{"formula": "inverse spinel Ga2MgO4", "sg": "Imma, orthorhombic", "case": "under uniaxial strain of -2.4% in the [010] direction, other dimensions fixed", "xc": "HSE06@PBE", "theoretical smallest direct gap [eV]": 4.693}